Calculated properties

Formula, Case, Method, Remark, Adsorption energy E_ads (negative = exothermic) [eV]
"hexafluorobutadiene adsorbed on bare CoSi2(111), ending in a Si-Co-Si trilayer", "intact molecule, surface coverage 0.91 nm^-2", r2SCAN+rVV10, "not checked against measurements; at best metastable, as a reacted form is lower in r2SCAN+rVV10", -1.73
"TaBr5/α-cristobalite SiO2(101), single-silanol density 4.9 nm⁻²", "intact molecule, surface coverage 0.61 nm^-2", HSE06-D3//r2SCAN+rVV10, the same calculation in r2SCAN+rVV10 missed its lab check, -1.25